Calculated properties

In experiments on Sn (I41/amd), the vacancy formation energy is 0.51 eV (assignment to single vacancy uncertain). A neutral Sn vacancy in Sn (space group Fm-3m) (27-atom cell, from the pure elements) was studied in SevenNet-l3i5 (machine-learned potential), where its defect formation enthalpy ΔHf equals 0.3 eV.
A nanosheet of Ga6Te3Se2S was studied in DFT (PBEsol) (remark: doubtful: it includes the strain energy of another functional's geometry), where its enthalpy of formation equals -0.4 eV atom⁻¹.